DFT results

- LaInBiSb(110) slab (#11): r²SCAN+rVV10 work function 3.78 eV
- CoMn₃N₄(311̄) slab (#12): r²SCAN work function 3.94 eV
- LaRuB4 (Pbam), (041) surface: r²SCAN work function 3.58 eV
- Mo3Re2C4 (R3m), (0001) surface: r²SCAN work function 4.59 eV